First-principles data

compound; case; method; remark; result
CH3CCHCCH2* → CH2CCHCCH2* + H* on Al/Cu-terminated η2-CuAl(001) (axes b < c < a); -; r2SCAN+rVV10//rev-vdW-DF2; the same calculation in rev-vdW-DF2 missed its lab check; ETS − EIS, with the adsorbed reactant as initial state 1.39 eV
Mo(C6H6)2* → Mo(C6H6)* + C6H6* on Mo(110) precovered with 11.4 O atoms/nm²; slab cell with a surface area of 1.75 nm²; rev-vdW-DF2; "this method missed its lab check on clean surfaces' barriers; includes a transfer of charge that depends on the cell, and is probably overstated; the layer has a lower arrangement that the search missed; the path may rise further; only an estimate, as no saddle converged"; ETS − EIS, with the adsorbed reactant as initial state 0.65 eV
decomposition of surface-bound Al(C2H5)Cl to surface-bound AlCl and C2H5 on aluminum-terminated Ni2Al3(10-11); -; optB88-vdW//rev-vdW-DF2; "the same calculation in rev-vdW-DF2 missed its lab check; the barrier may be too low, as DFT didn't follow the whole path"; ETS − EIS, with the adsorbed reactant as initial state 0.37 eV
Al(CH3)ClI* → Al(CH3)Cl* + I* step on the (101) face of Al/Cu-terminated θ-CuAl2; -; r2SCAN+rVV10//rev-vdW-DF2; the same calculation in rev-vdW-DF2 missed its lab check; "ETS − EIS, with the adsorbed reactant as initial state 0.12 eV; ETS − E(gas-phase reactant) -1.69 eV"